Computed values

We ran GGA-PBEsol on LiBa2CuSb2 (P-6m2) (remark: doubtful: the gap is so narrow that the bands may be inverted) and found that its hole mass (harmonic mean over directions) is 0.124 m_e.

When Mg₄SSe₂Te (C2) is calculated with r²SCAN (remark: doubtful), the hole mass (harmonic mean over directions) is 1.331 m_e.

When Mo4Te7Se (Cm) (-1.2% biaxial strain in the (100) plane) is calculated with r²SCAN (remark: doubtful), the hole mass (harmonic mean over directions) is 0.811 m_e.

When Cs₃KRb₂O₆ (Imm2) is calculated with r²SCAN, the hole mass (harmonic mean over directions) is 2.121 m_e.